Calculated properties

Calculations on Nb5PdSe8 in P1, No. 1 (close dopant pair) with HSE06 hybrid DFT (remark: doubtful: it includes the strain energy of another functional's geometry) yield a pair binding energy (negative = bound) of 0.252 eV.
Calculations on substitutional nitrogen on the oxygen site in a sheet of CdSn2O2Br2 (16.7% N-doped) with GGA-PBEsol yield a conduction band minimum below the vacuum level of 5.52 eV.
Calculations on a neutral missing magnesium atom (site 1 of 4) in Mg4Sn3Ge3O16 in P3m1, No. 156 (relative to the pure elements, supercell of 26 atoms) with GGA-PBEsol yield an energy of formation of 9.03 eV.
With HSE06 hybrid DFT, we obtain for the (11-20) face of RbCaCl3 in R3c, No. 161 (thickness t = 15.1 Å) an E_vac − E_VBM of 8.04 eV.